Computed values

crystal, symmetry, functional, remark, heat of formation [eV atom⁻¹]
ZrGe2SiO8, Pmmm, SevenNet-l3i5 (machine-learned potential), -, -2.1
ordered GeS1.5Se0.5, Imm2, optB88-vdW, doubtful: it includes the strain energy of another functional's geometry, -0.3